DD-PBE0 on HSE06 geometries predicts that the Cl(O)-v(Al) complex in α-alumina (R-3c) (charge -1, spin 1/2, about C1 symmetry, nucleus: Cl with 3 Al at 2.18 to 2.37 Å, part of the defect, 2.63 Å from the atom with the most spin) (remark: the isotropic part lacks core polarization) has a ³⁵Cl isotropic hyperfine coupling constant of 40.8 MHz and an anisotropic ³⁵Cl hyperfine parameter b (A∥ = a + 2b) of 10.8 MHz.